Computed values

1. gas-phase reaction AuMe3(PMe3) + H2O → AuMe2(OH)(PMe3) + CH4: PBE0-D3(BJ) (remark: not checked against measurements) enthalpy of reaction at 298 K -27.2 kJ/mol, reaction entropy change at 298 K, 1 bar -9 J/(mol K)